GaAlAsP (R3m) (T = 300 K) was studied in DFT-r2SCAN, where its median free path (heat carriers) equals 280 nm, its median speed (heat carriers) equals 3.2 km/s and its median lifetime (heat carriers) equals 85 ps.